First-principles data

Ir3NiCu2 (P4mm) by revTPSS -> mean density of states in a window of roughly ±0.2 eV centred on EF 0.960 states/eV per atom
B3N2As (R32), biaxially strained by -2.25% in the (0001) plane by r2SCAN+rVV10 -> volume 12.8 Å3/atom
Fr2CuCl5 (P4/mmm) by DFT (r2SCAN) -> lattice parameter a 7.300 Å, lattice parameter c 5.148 Å, density ρ 4.157 g cm⁻³, average nearest-neighbor distance 2.664 Å, shortest bond length from Cl to its first coordination sphere 2.287 Å, distance from Cl to its farthest first-shell neighbor 2.574 Å
LaYFe2CSi2 (Cm), -1.2% uniaxial strain along [010] by hybrid DFT (HSE06) -> calculated band gap 0.00 eV